| Formula | Symmetry | Theory | Calculated direct band gap [eV] |
|---|---|---|---|
| monoclinic SbBr3 (antimony(III) bromide) | C2/m, monoclinic | HSE06@PBE | 2.861 |